CaLi2SiO4(001) (space group I-42m) | r2SCAN+rVV10 | ionization potential (semilocal DFT): 5.12 eV | electron affinity (semilocal DFT): -1.09 eV